DFT results

formula; space group; case; theory; result
tetragonal HfTi2Al; No. 139; -; r²SCAN; B0 112 GPa
monoclinic Cs2SrCaBr6; No. 14; -; r²SCAN; "volumetric mass density 3.72 g cm⁻³; ΔE vs. competing phases 1 meV per atom; crystal binding energy relative to isolated atoms 3.59 eV/atom"
orthorhombic ZnAlON; No. 31; -; r²SCAN; "volumetric mass density 4.45 g cm⁻³; ΔE vs. competing phases 44 meV per atom; crystal binding energy relative to isolated atoms 4.82 eV/atom"
Sr6Mg19Al4; F-43m; -; r²SCAN; "shear modulus G 25 GPa; elastic modulus (E) 59 GPa"
Li3MoO4; I-42m; (103) surface; r²SCAN+U; surface energy γ 0.70 J/m²
Cu2Ti3O7; P21/c; -; r²SCAN; B0 130 GPa
tetragonal Ra3Ge4Se; No. 140; -; HSE; computed bandgap 1.18 eV
tetragonal AlAsO4; No. 113; -; r²SCAN; "shear modulus G 156 GPa; elastic modulus (E) 383 GPa"